Computed values

At the r2SCAN with semicore states level, an O atom (bonded to 2 In and 1 Ga at 1.82 to 2.18 Å) (the lower in coupling of 2 such) in a-InGaZnO4 (cooling rate 270 K/ps) (undefected host, quenched structure no. 3) (remark: such values missed their lab check; a learned potential made the glass) shows a nuclear quadrupole coupling constant C_Q of ¹⁷O of 4.57 MHz.

At the transition-state theory on RPBE level, a single Cu adatom on a pseudomorphic Cu monolayer on Ta(110) (remark: not checked against measurements; the adatom is metastable, as it's lower once it enters or rearranges the surface; the adatom is partly embedded, or the surface buckles under it; the added element's arrangement is assumed; the prefactor is assumed, and may be tenfold off; only a scale, as the barrier is under 3 kT) shows a site-to-site jump frequency per path along the easiest direction at 25 °C of 7.6e+11 s⁻¹, a site-to-site jump frequency per path along the easiest direction at 100 °C of 1.5e+12 s⁻¹, a site-to-site jump frequency per path along the easiest direction at 250 °C of 3.3e+12 s⁻¹ and a site-to-site jump frequency per path along the easiest direction at 400 °C of 5.5e+12 s⁻¹.

At the r2SCAN with HSE06 band edges level, B_{Li} in ferroelectric LN (remark: a further charge may be stable) shows a most positive thermodynamically stable charge state of 2 e and a q_min (lowest stable charge state) of 0.00 e.

According to DD-PBE0 on HSE06 geometries, O_{i} in β-silicon nitride (charge -1, spin 1/2, about Cs symmetry, nucleus: O with 1 Si at 1.76 Å, part of the defect and with the most spin) (remark: this charge is never the stable one) has a ¹⁷O A_iso of -43.3 MHz, an anisotropic ¹⁷O hyperfine coupling constant b (A∥ = a + 2b) of -121 MHz, a CQ(¹⁷O) of -12.2 MHz and an integrated spin magnetization in the atom's Voronoi volume of 0.763 electrons.

According to ωB97M-V//ωB97X-D3(BJ), the ionizing collision of an electron with a free CCl3I molecule producing CCl2I + Cl⁺ + 2e has a minimum energy thermochemically required for the reaction at 0 K of 15.88 eV.

According to r²SCAN, an O atom (bonded to 1 In and 2 Zn; to 3 In and 2 Zn without the defect; 2.75 Å from the defect) at an O vacancy holding two H (charge +2; as one H on metal and a hydroxyl; the missing O was bonded to 1 In and 3 Zn; nearest metals Zn at 2.0 Å, Zn at 2.3 Å, Zn at 2.4 Å, In at 2.4 Å and Zn at 3.2 Å) in a-InZnO (In:Zn = 1:3) (remark: not checked against measurements; a learned potential made the glass; without the cell's charged background, about 0.2 eV higher per unit of positive charge; with the core hole its sign may differ) has an initial-state O 1s core-level shift (CLS) from the mean O binding energy in the defect-free film of 0.45 eV and an initial-state contribution to the O 1s binding energy shift, referenced to the same atom with no defect present of 0.30 eV.

At the GGA-PBEsol level, the band of the bend of OH bonded to two Al (the higher in wavenumber of 2 such; 4 modes per cell) at the reacting site before the step O-H* + Hf(OMe)4 → O-Hf(OMe)3* + MeOH on hydroxylated α-Al2O3(0001) slab bearing 15.3 bridging OH per square nanometer of surface (slab model with a cell area of 1.4 nm²) (remark: such values missed their lab check in r2SCAN+rVV10) shows a harmonic vibrational frequency (intensity-weighted average) of 920 cm^-1.

At the r²SCAN level, a Zn atom (bonded to 4 O; 2.28 Å from the defect) at interstitial H (charge -1; as H on metal; nearest metals Zn at 1.7 Å, Zn at 1.9 Å, Zn at 2.3 Å, Zn at 2.6 Å and Zn at 3.1 Å) in amorphous In-Zn oxide (In:Zn = 1:5) (remark: such values missed their lab check; a learned potential made the glass; usually not the lowest form at this charge) shows an electric quadrupole interaction constant C_Q(⁶⁷Zn) of 12.3 MHz and an asymmetry parameter η of the electric field gradient tensor of 0.30.

At the r2SCAN-D4//ωB97X-D3(BJ) level, the reactant complex of the gas-phase protolysis Rh(cod)Cp + HCl → Rh(cod)Cl + CpH (singlet; cod: 1,5-cyclooctadiene) (remark: not checked against measurements) shows an enthalpy at 298 K with respect to the infinitely separated reactants of -30.1 kJ/mol.

According to B2GP-PLYP-D3(BJ)//ωB97X-D3(BJ), gaseous Hf(EtCp)(NMe2) (name: (dimethylamido)(ethylcyclopentadienyl)hafnium) (remark: not checked against measurements) has an IE_v of 5.81 eV and an AIE (cation rearranges) of 5.02 eV.

At the RPBE ΔSCF on r2SCAN+rVV10 geometries level, a Cl atom (bonded to Ti, and to Ru of the surface; one of 2 alike) of intact adsorbed TiCl4 on Ru(0001) with a quarter monolayer of atomic oxygen adsorbed at hcp hollows in a (2×2) arrangement (at a coverage of 0.99/nm²) (remark: not checked against measurements; partly dissociated, with a bond stretched by over 18%; at best metastable, as a reacted form is lower; a bond of the surface opens) shows a BE(Cl 2p3/2) + Φ(adsorbate-free surface) − BE(Cl 2p3/2, Cl bonded to Ti in TiCl4 gas) of -2.62 eV.

According to PBE0-D3(BJ)//ωB97X-D3(BJ), the gas-phase dissociative ionization e⁻ + MoCl3(PMe3) → MoCl2(PMe3) + Cl⁺ + 2 e⁻ (remark: not checked against measurements; a ground state's spin is unsure) has a minimum energy thermochemically required for the reaction at 0 K of 16.59 eV.

At the GGA-PBEsol level, zinc blende AlN with Ca on 16.7% of the cation sites and Zr on 16.7% of the cation sites (stress-free, one quasi-random Al32Ca8Zr8N48 cell) (remark: the same calculation in HSE06 missed its lab check) shows a theoretical Eg (counting any defect levels) of 1.7 eV.

At the dielectric-dependent range-separated hybrid r2SCAN level, substitutional Al on the Mo site in freestanding 2H-MoSe2 monolayer shows an equilibrium charge state at midgap of 0.00 e, a maximum stable defect charge q_max of 1 e and a q_min (stable charge states) of -2 e.

At the r²SCAN level, Sc on Al's site at the prismatic stacking fault on (11-20) in aluminum nitride (P6_3mc) (1/2[1-101] shift, net charge 0 in units of the elementary charge) shows a Bader charge of Sc at the site nearest the fault plane of 1.89 e, a distance between scandium and its closest atom, for Sc on the site nearest the fault plane of 2.034 Å, a Bader charge of Sc far from the fault of 1.88 e, a distance between Sc and its closest neighboring atom, far from the fault of 2.039 Å and a relaxation volume Ω_rel in the bulk-like region distant from the fault of 7.2 Å3.

At the rev-vdW-DF2//r2SCAN+rVV10 level, the reaction Al(acac)* + F* + Sn(acac)2(g) → Al(acac)2* + SnF(acac)(g) at the added Al atom (originally bonded to 5 F) on alpha-AlF3 (01-12) slab with one surplus AlF3 formula unit on the surface (in-plane supercell area: 1.92 nm2) (remark: not checked against measurements; a state may be metastable) shows a reaction energy for uptake of the ligand of -0.85 eV.